Calculated properties

| Compound | Space group | Theory | net magnetization [Bohr magnetons per atom] |
|---|---|---|---|
| Ti₄V₃ | P2₁/m | r2SCAN | 0.0 |